Computed values

| crystal | space group | case | method | adsorption energy of intact NH3 (r²SCAN) [eV] |
|---|---|---|---|---|
| Ba2CdIn(110) surface | Fm-3m | - | r2SCAN meta-GGA | -0.60 |
| ordered Hf0.5Ti0.5C(10-14) surface | R-3m | - | r2SCAN meta-GGA | -0.91 |
| L21 Co2FeAl(110) surface | - | - | r2SCAN meta-GGA | -0.75 |
| Nd4SnBiON(010) surface | Pmn21 | - | r2SCAN meta-GGA | -0.98 |
| HfCu6Ga4Al2(101) surface | Immm | - | r2SCAN meta-GGA | -1.37 |
| Ca3Zn2Ge3(010) surface | Cmcm | - | r2SCAN meta-GGA | -0.84 |
| Y5SiTe4(31-2) surface | C2/m | - | r2SCAN meta-GGA | -1.04 |
| CaYHf8C3N7(0001) surface | R3m | - | r2SCAN meta-GGA | -1.03 |
| CaZn2N2 | P-3m1 | (0001) surface | r2SCAN meta-GGA | -0.56 |
| Y4GaTe3(100) surface | I-43m | - | r2SCAN meta-GGA | -1.10 |
| ScZr3C4(001) surface | I4/mmm | - | r2SCAN meta-GGA | -0.77 |
| Li4CaO(001) surface | P4/nmm | - | r2SCAN meta-GGA | -0.58 |